DFT results

## orthorhombic silicon(IV) oxide (Ima2), +0.8% biaxial strain in the (001) plane
DFT (PBEsol) results
remark: doubtful
hole effective mass (harmonic mean over directions): 3.810 m_0

## trigonal ordered Cd0.5Hg0.25Zn0.25S (P3m1), +0.8% biaxial strain in the (0001) plane
PBE+D3(BJ) results
hole effective mass (harmonic mean over directions): 0.261 m_0
E(ε) − E(0): 0.812 meV atom⁻¹
mean biaxial stress (tension positive): 0.695 GPa

## K4ZnP2 (C2221)
TPSS results
remark: doubtful
hole effective mass (harmonic mean over directions): 4.195 m_0

## monoclinic Ba3Al2TiO8 (Cm)
rSCAN results
remark: doubtful
hole effective mass (harmonic mean over directions): 3.147 m_0

## monoclinic SnSi2O6 (C2), on the lattice of GeSi2O6
PBEsol+D3(BJ) results
remark: doubtful
hole effective mass (harmonic mean over directions): 2.381 m_0

## orthorhombic Ba2SrTi3O9 (Cmmm)
LAK results
remark: doubtful
hole effective mass (harmonic mean over directions): 1.218 m_0

## monoclinic ordered W0.5Mo0.5O3 (P21/m)
DFT (PBE) results
hole effective mass (harmonic mean over directions): 1.757 m_0

## monoclinic ordered Ge0.25Si0.75O2 (C2/m), -1% biaxial strain in the (100) plane
DFT (PBE) results
hole effective mass (harmonic mean over directions): 1.330 m_0

## Li2NbBiO6 (R3), +4.5% biaxial strain in the (0001) plane
DFT (PBEsol) results
remark: doubtful
hole effective mass (harmonic mean over directions): 3.108 m_0

## trigonal GeBiSb3S7 (P3m1)
rev-vdW-DF2 results
hole effective mass (harmonic mean over directions): 0.376 m_0

## monoclinic Pb3SnTi2O9 (Cm), +0.5% uniaxial strain along [010]
r2SCAN+SOC results
hole effective mass (harmonic mean over directions): 0.681 m_0
E(ε) − E(0): 0.226 meV atom⁻¹
uniaxial stress (tension positive): 1.052 GPa

## tetragonal HfSi4C5 (I-4)
DFT (PBE) results
hole effective mass (harmonic mean over directions): 1.274 m_0

## 21R-carborundum, +2.25% shear strain between [0001] and [1-100]
DFT (PBEsol) results
hole effective mass (harmonic mean over directions): 0.623 m_0
E(ε) − E(0): 2.625 meV atom⁻¹
shear stress σs: 3.611 GPa
lab value: unstrained SiC (6H, P63mc): hole mass 1 m_e

## tetragonal ordered PbZr0.5Ti0.5O3 (P4/mmm)
mBJ results
hole effective mass (harmonic mean over directions): 0.572 m_0

## Bi2ScAlO6 (P4/mmm), at 16 GPa
TPSS results
remark: doubtful
hole effective mass (harmonic mean over directions): 1.272 m_0

## orthorhombic LaSc2AlO6 (Pmn21)
r2SCAN meta-GGA results
hole effective mass (harmonic mean over directions): 1.566 m_0

## hexagonal La2O3 (P-3m1), +0.8% biaxial strain in the (0001) plane
r2SCAN meta-GGA results
remark: doubtful
hole effective mass (harmonic mean over directions): 1.866 m_0

## monoclinic La4O4SSe (P2/m), +3.6% biaxial strain in the (001) plane, other dimensions held
DFT (PBE) results
hole effective mass (harmonic mean over directions): 1.159 m_0
E(ε) − E(0): 32.74 meV atom⁻¹
mean biaxial stress (tension positive): 6.507 GPa

## CsRbCd2F6 (Fm-3m)
PW91 results
remark: doubtful
hole effective mass (harmonic mean over directions): 1.020 m_0

## monoclinic ordered In0.75Al0.25N (Pm), +1.5% biaxial strain in the (100) plane
r2SCAN meta-GGA results
hole effective mass (harmonic mean over directions): 0.273 m_0
E(ε) − E(0): 5.556 meV atom⁻¹
mean biaxial stress (tension positive): 4.270 GPa

## rhombohedral ordered LiCl0.8Br0.2 (R-3m)
DFT (PBEsol) results
hole effective mass (harmonic mean over directions): 0.819 m_0

## orthorhombic ordered Ba0.5Sr0.5HfO3 (Amm2)
DFT (PBEsol) results
hole effective mass (harmonic mean over directions): 0.858 m_0

## NaLiTa2O6 (R3)
DFT (PBE) results
hole effective mass (harmonic mean over directions): 2.748 m_0
Voigt–Reuss–Hill shear modulus: 71.64 GPa
Young's modulus (Voigt–Reuss–Hill average): 175.6 GPa
elastic stiffness c11: 204.5 GPa
elastic stiffness c12: 41.09 GPa

## trigonal ordered Zn0.5Hg0.5S0.5Se0.5 (P3m1), at 0.5 GPa
DFT (PBE) results
remark: doubtful: the gap is so narrow that the bands may be inverted
hole effective mass (harmonic mean over directions): 0.081 m_0